Q: What does r²SCAN+U+rVV10 give for TlMn$_{2}$InCl$_{6}$ [C2/c]?
A: The electrons per atom (filled shells, Tl 6s) is 2.0, the band centre from the valence band top (filled shells, Tl 6s) is -3.60 eV, the electrons per atom (filled shells, Tl 6p) is 0.8, the electrons per atom (filled shells, Mn 3d) is 5.2, the band centre from the valence band top (filled shells, Mn 3d) is -3.52 eV and the electrons per atom (filled shells, In 5s) is 1.9.

Task: estimate the DFT-r2SCAN result for Y$_{4}$Mg$_{5}$In [C2/m].
Answer: elastic constant (C44) 15.8 GPa, elastic constant (C55) 40.5 GPa, elastic constant (C66) 43.8 GPa, elastic constant (C15) 17.8 GPa, elastic constant (C25) -11.8 GPa and elastic constant (C35) -2.7 GPa

Task: estimate the r²SCAN+rVV10 result for Rb$_{2}$Ag$_{2}$NpTe$_{4}$ [C2/m].
Answer: mean Bader charge (Rb) 0.78 e, mean Bader charge (Ag) 0.09 e, mean Bader charge (Np) 1.71 e and mean Bader charge (Te) -0.86 e

Task: estimate the DFT-r2SCAN result for K3GaF6 [R-3].
Answer: mean Bader charge (K) 0.90 e, mean Bader charge (Ga) 2.19 e and mean Bader charge (F) -0.81 e